monoclinic In₂AlGaS₄ [#5] | DFT-LDA | volume: 23.6 Å³ per atom
hexagonal NaZnP [#194] | DFT-LDA | volume: 18.7 Å³ per atom
triclinic Be₃ZnCd₂S₄Se₂ [#1] | r²SCAN | volume: 19.2 Å³ per atom
monoclinic K₂CaZrS₄ [#10] | optB86b-vdW | volume: 24.3 Å³ per atom